First-principles data

[MACE-MPA-0 (machine-learned potential)] Ga4Al3N4Sb3 (Cm) (remark: doubtful: it relaxed to a cell whose proportions differ from the given one's by over 8%; without LO-TO splitting): highest Γ-point phonon frequency = 511 cm⁻¹
[MACE-MPA-0 (machine-learned potential)] Sn₄Ge₉Si₃ (Cm, monoclinic) (remark: without LO-TO splitting): highest Γ-point phonon frequency = 315 cm⁻¹
[SevenNet-l3i5 (machine-learned potential)] Ag₃SbO₄ (P4̄3n, cubic) (remark: without LO-TO splitting): highest Γ-point phonon frequency = 608 cm⁻¹
[DFT (PBE)] In₃ScAl₂N₆ (P31m, trigonal), under uniaxial strain of -2.4% in the [112̄0] direction (remark: without LO-TO splitting): highest Γ-point phonon frequency = 668 cm⁻¹
[DFT (PBEsol)] TaWS₄, freestanding sheet, in-plane uniaxial ε = -0.75%, ⊥ shortest lattice translation (remark: without LO-TO splitting): highest Γ-point phonon frequency = 397 cm⁻¹
[PET-OMat-S (machine-learned potential)] CaMnSSe (R3m, rhombohedral) (remark: not the ground state; without LO-TO splitting): highest Γ-point phonon frequency = 237 cm⁻¹
[PET-OMat-S (machine-learned potential)] TiTaAl₂ (Pmmm, orthorhombic) (remark: without LO-TO splitting): highest Γ-point phonon frequency = 310 cm⁻¹
[r2SCAN meta-GGA] WSiGe (P3₂12, trigonal), under uniaxial strain of -0.75% in the [0001] direction (remark: without LO-TO splitting): highest Γ-point phonon frequency = 370 cm⁻¹
[PET-OMat-S (machine-learned potential)] FePtNi₆ (P4/mmm, tetragonal) (remark: without LO-TO splitting): highest Γ-point phonon frequency = 273 cm⁻¹
[DFT (PBEsol)] AgNaBr₂ (R3̄m, rhombohedral), at the lattice parameters of AgNaCl₂ (remark: without LO-TO splitting): highest Γ-point phonon frequency = 209 cm⁻¹
[rigid-ion Morse (force field)] Ba₂SrTi₃O₉ (Cmmm, orthorhombic) (remark: without LO-TO splitting): highest Γ-point phonon frequency = 694 cm⁻¹
[SevenNet-l3i5 (machine-learned potential)] AuCuCl₂ (P4/mmm, tetragonal) (remark: doubtful: it relaxed to a cell whose proportions differ from the given one's by over 8%; without LO-TO splitting): highest Γ-point phonon frequency = 366 cm⁻¹